compound; system; theory; remark; combined contribution of all hafnium atoms to the net spin magnetisation [electrons]; combined contribution of all magnesium atoms to the net spin magnetisation [electrons]; combined contribution of all oxygen atoms to the net spin magnetisation [electrons]; combined contribution of all tantalum atoms to the net spin magnetisation [electrons]
ferroelectric orthorhombic HfO2; Mg-Ta pair (Mg_Hf–Ta_Hf), q = -2, S = 1/2, approximately C1 symmetry; r2SCAN on HSE06 geometries; the electron may be partly the host's own; 0.09; 0.00; 0.24; 0.68